Computed values

When a neutral Nb-on-W antisite (next to 2 Nb, 2 Ta and 4 W) in Ta3Nb2W5 (space group P2/m) (40-atom cell) is calculated with r2SCAN+SOC, the density of states N(E) averaged over approximately EF ± 0.4 eV is 0.794 states/eV per atom. We ran GGA-PBEsol on magnesium incorporated on the lead sublattice in Zr5Pb3Sb (space group #193) (1/12 substitution) and found that its density of states N(E) averaged over approximately EF ± 0.4 eV is 0.600 states/eV per atom. We ran rev-vdW-DF2 on nitrogen incorporated on the carbon sublattice (site 2 of 4) in Ta2TiC3 (space group #47) (doped with 16.7% nitrogen) and found that its density of states N(E) averaged over approximately EF ± 0.4 eV is 0.340 states/eV per atom. We ran GGA-PBEsol on copper incorporated on the magnesium sublattice in MgIn2 (space group #15) (1/8 substitution) and found that its density of states N(E) averaged over approximately EF ± 0.4 eV is 0.400 states/eV per atom. We ran r2SCAN meta-GGA on magnesium incorporated on the titanium sublattice (site 2 of 2) in Ti4InC2P (space group #187) (1/16 substitution) and found that its density of states N(E) averaged over approximately EF ± 0.4 eV is 0.468 states/eV per atom. When Mg2YAg (space group #63) is calculated with GGA-PBEsol, the density of states N(E) averaged over approximately EF ± 0.4 eV is 0.636 states/eV per atom. We ran GGA-PBEsol on manganese incorporated on the platinum sublattice (site 1 of 4) in β-NbPt3 (doped with 4.17% manganese) and found that its density of states N(E) averaged over approximately EF ± 0.4 eV is 0.539 states/eV per atom, its spin polarization near the Fermi level is -7.81 %, its total spin moment ms of the cell is 3.217 μ_B and its largest atomic spin magnetic moment is 3.192 μ_B. When Cr3Se4 (space group P-1) is calculated with GGA-PBEsol, the density of states N(E) averaged over approximately EF ± 0.4 eV is 0.499 states/eV per atom and the largest atomic spin magnetic moment is 2.682 μ_B. Measurements on Cr3Se4 (C2/m) find an ordered moment of 4 μB (for Cr, 4.2 K, Cr I site). When the neutral germanium vacancy in Ti6IrGe2 (space group #189) (27-atom supercell) is calculated with HSE06 hybrid DFT, the density of states N(E) averaged over approximately EF ± 0.4 eV is 0.791 states/eV per atom. We ran GGA-PBEsol on HfTi2In (space group #123) and found that its density of states N(E) averaged over approximately EF ± 0.4 eV is 1.155 states/eV per atom. When a neutral Mg-on-Ag antisite in Ba4MgAg2 (space group P63/mmc) (42-atom cell) is calculated with GGA-PBEsol, the density of states N(E) averaged over approximately EF ± 0.4 eV is 0.956 states/eV per atom. When Sr3Pd4Sb4 (space group #71) is calculated with GGA-PBEsol, the density of states N(E) averaged over approximately EF ± 0.4 eV is 0.471 states/eV per atom.